Calculated properties

When Ir growth on Ir(111) by thermal ALD with alternating Ir(EtCp)(chd) and CH<sub>3</sub>CH(CH<sub>3</sub>)OH pulses (doses: 10 Pa for 2 s then 100 Pa for 10 s, with 5 s purges, chd: 1,3-cyclohexadiene) is calculated with a mean-field microkinetic model on optB88-vdW//rev-vdW-DF2 (worse than guessing on published processes) (remark: this model missed its lab check; the model has no sink for the precursor's carbon, so any that stays limits growth; no growth of Ir, with solid C favoured; that may be false, as this functional puts deposition too far uphill; not yet steady), the net growth per cycle (GPC) of Ir at 100 °C is 0.00 atoms/nm².
We ran a mean-field microkinetic model on optB88-vdW//rev-vdW-DF2 (worse than guessing on published processes) on the IrH(PF<sub>3</sub>)<sub>4</sub>–purge–SiCl<sub>4</sub>–purge–H<sub>2</sub>–purge sequence for thermal ALD of IrSi on the Si-terminated IrSi(011) substrate (lattice constants b < a < c) (doses: 10 Pa for 2 s then 100 Pa for 10 s then 100 Pa for 10 s, with 5 s purges) (remark: this model missed its lab check; growth from the precursor alone may be false; some by-products' volatility is assumed; saturation is unsure, as dense layers rebuild the surface; no growth of IrSi; that may be false, as this functional puts deposition too far uphill; not yet steady) and found that its net growth per cycle (GPC) of Ir at 400 °C is 0.098 atoms/nm² and its net growth per cycle (GPC) of Si at 400 °C is 0.11 atoms/nm².